DFT results

At the HSE06 level, a Mn_In center in c-In2O3 (charge 0, spin 2, on the In site with 6 O at a mean 2.19 Å, about C2 symmetry, nucleus: In with 6 O at 2.16 to 2.24 Å, 3.75 Å from the atom with the most spin, mean of 2 alike) (remark: the isotropic part lacks core polarization) shows a ¹¹⁵In HFC tensor principal value closest to zero of 10.0 MHz, an A(¹¹⁵In) principal value (second largest in magnitude) of 10.0 MHz and a largest-magnitude principal component of the indium-115 hyperfine interaction of 11.6 MHz.
According to RPBE//rev-vdW-DF2, CH3C(C)CC(CH)CH3(ads) → CH3C(C)CH(ads) + CH3CC(ads) on Ru(10-11) (remark: not checked against measurements) has a reaction energy at infinite separation of the adsorbed species of -0.58 eV.
At the RPBE//rev-vdW-DF2 level, the reaction CH2NH* → CH2* + NH* on Co(0001) (remark: not checked against measurements) shows a reaction energy at infinite separation of the adsorbed species of -0.24 eV.
According to CCSD(T)//ωB97X-D3(BJ), the gas-phase dissociation MoMe3 → MoMe2 + CH3 (remark: not checked against measurements) has a BDE at 0 K of 2.48 eV.
At the rev-vdW-DF2 level, one bromine atom incorporated on the tantalum sublattice of Al3Ta at 4.0 Å below the aluminum-terminated (110) face (Br shifts off the site during geometry optimization) shows a height of the bromine atom over the uppermost atoms of the pristine surface of -3.74 Å, an off-site relaxation distance of bromine of 0.85 Å, a distance from the bromine atom to its nearest aluminum neighbor of 2.50 Å, a Bader effective charge of Br of -1.24 e and a maximum host-atom displacement Δr_max of 0.33 Å.
According to r2SCAN, a free-standing (100) slab, 0.55 nm thick, of IrSi (Pnma) (6 atomic layers thick, Si surface and Ir subsurface layers on each side, 1.00 Å apart before relaxation) has an electronic density of states at the Fermi energy, N(E_F) of 0.550 states/(eV atom).
At the RPBE//rev-vdW-DF2 level, the surface reaction MoOCl4(ads) + SiH3(ads) → MoOCl3(ads) + SiH3Cl(ads) on Si-terminated tetragonal MoSi2(112) (remark: the surface itself rearranges; the path may rise further; only an estimate, as no saddle converged) shows a reaction barrier referenced to the separately adsorbed reactants of 0.71 eV.
At the HISS level, a S_O center in monoclinic HfO2 (at the O site with 3 Hf neighbors (average distance 2.08 Å), spin moment 0 μB in the +2 charge state and 1 μB in the +1 charge state) (remark: it has rearranged away from the named sites; a lower electronic state was found; one charge is never the lowest (negative U); the carrier changes its orbital on the way; such barriers missed their lab check, and real ones can be far lower) shows a Marcus-theory energy barrier to electron capture, initial charge +2 of 0.07 eV.